Computed values

Calculations on Rh3Pt [Cmmm] with r2SCAN yield an electron-phonon coupling constant λ of 0.449 and an electronic MFP λe (T = 300 K) of 5.866 nm.